Computed values

We ran rev-vdW-DF2 on (CH₃)₃CNH₂* on tmm-precovered Ru(0001) (2.9 tmm/nm²) (1.02 nm² cell, tmm: trimethylenemethane) and found that its d_max(C-C) within the adsorbate is 1.54 angstrom and its adsorbate C–N bond length is 1.48 angstrom.
We ran rev-vdW-DF2 on Ru(CH₃C(CH)C(CH₂)CH₃)(CO)₃/RuAl(110) (Al/Ru-terminated) and found that its d_max(C-C) within the adsorbate is 1.52 angstrom and its length of the longest C-O bond within the adsorbed species is 1.25 angstrom.